DFT results

1. tetragonal La₂IrPt₃Ga₄ (P4̄m2, tetragonal): r2SCAN meta-GGA bulk elastic modulus 134 GPa
2. monoclinic Ca₃Au₂Ga₄ (C2/m, monoclinic): r2SCAN meta-GGA bulk elastic modulus 60 GPa
3. orthorhombic ScZr (Pnma, orthorhombic): r2SCAN meta-GGA bulk elastic modulus 76 GPa
4. rhombohedral SrNiRhCu (R3m, rhombohedral): r2SCAN meta-GGA bulk elastic modulus 80 GPa
5. orthorhombic SrAl₄Se₇ (Pmn2₁, orthorhombic): r2SCAN+rVV10 bulk elastic modulus 23 GPa
6. Hf4Bi3 (I-43d): r2SCAN meta-GGA bulk elastic modulus 99 GPa
7. tetragonal Co₂NiPdN (P4/mmm, tetragonal): r2SCAN meta-GGA bulk elastic modulus 215 GPa
8. tetragonal La₂Au₄Ga₃Ge (P4̄m2, tetragonal): r2SCAN meta-GGA bulk elastic modulus 101 GPa
9. Ni9GaB8 (Cmcm): r2SCAN meta-GGA bulk elastic modulus 251 GPa
10. monoclinic Cs₃Sn₂(SO₄)₂Cl₃ (C2/m, monoclinic): r2SCAN meta-GGA bulk elastic modulus 20 GPa
11. monoclinic LuY₃O₆ (C2, monoclinic): r2SCAN meta-GGA bulk elastic modulus 153 GPa
12. cubic Tm₃InN (Pm3̄m, cubic): r2SCAN meta-GGA bulk elastic modulus 101 GPa
13. Ba4Au2AsP (P2/m): r2SCAN+rVV10 bulk elastic modulus 30 GPa
14. trirutile-type NiSb₂O₆: r2SCAN+U bulk elastic modulus 202 GPa
15. orthorhombic YMg₄Zn (Pmma, orthorhombic): r2SCAN meta-GGA bulk elastic modulus 47 GPa
16. BaSr2Ag6 (P6/mmm): r2SCAN meta-GGA bulk elastic modulus 40 GPa
17. orthorhombic MgRuP (Pnma, orthorhombic): r2SCAN meta-GGA bulk elastic modulus 158 GPa
18. 2H-NbSe₂: r2SCAN+rVV10 bulk elastic modulus 45 GPa; vs expt.: bulk modulus 41 GPa
19. Sr2Ru2Si2C (C2/m): r2SCAN meta-GGA bulk elastic modulus 71 GPa
20. triclinic C₁₇H₁₅NO₄ (P1, triclinic): r2SCAN+rVV10 bulk elastic modulus 13 GPa
21. orthorhombic ZnMoTeO₆ (P2₁2₁2, orthorhombic): r2SCAN+rVV10 bulk elastic modulus 71 GPa
22. monoclinic Y₂Co₂In₃ (C2/m, monoclinic): r2SCAN meta-GGA bulk elastic modulus 74 GPa
23. LaPtIn4 (Cmcm): r2SCAN meta-GGA bulk elastic modulus 77 GPa
24. Pt2InGe2 (C2/m): r2SCAN meta-GGA bulk elastic modulus 122 GPa
25. hexagonal Ba₃SrTa₂O₉ (P6₃/m, hexagonal): r2SCAN meta-GGA bulk elastic modulus 92 GPa
26. olivine-type Ca₂SiS₄: r2SCAN meta-GGA bulk elastic modulus 46 GPa
27. NdRhIn5 (P4/mmm): r2SCAN meta-GGA bulk elastic modulus 77 GPa
28. Mg2Pd9Pt (P4/mmm): r2SCAN meta-GGA bulk elastic modulus 163 GPa
29. orthorhombic Cs₂C₃HO₃N₃·2H₂O (Imm2, orthorhombic): r2SCAN meta-GGA bulk elastic modulus 23 GPa
30. tetragonal Sc₄NiRh₃ (P4/mmm, tetragonal): r2SCAN meta-GGA bulk elastic modulus 141 GPa
31. orthorhombic La₄In₃Si (Pmm2, orthorhombic): r2SCAN meta-GGA bulk elastic modulus 53 GPa
32. monoclinic BiGaTi₂S₆ (P2₁/m, monoclinic): r2SCAN meta-GGA bulk elastic modulus 43 GPa